Computed values

1. MoO2Cl2 on the clean C(100) (2×1) surface, dimers symmetric, coverage 0.99 × 10¹⁴ cm⁻², molecular state: r²SCAN+rVV10 (remark: partly dissociated, with a bond stretched by over 18%) shortest bond from adsorbate Mo to surface C 2.08 Å, shortest bond from adsorbate Cl to surface C 1.79 Å, shortest bond from adsorbate O to surface C 1.41 Å, largest change in Mo-Cl bond length on adsorption 0.573 Å, largest change in Mo-O bond length on adsorption 0.296 Å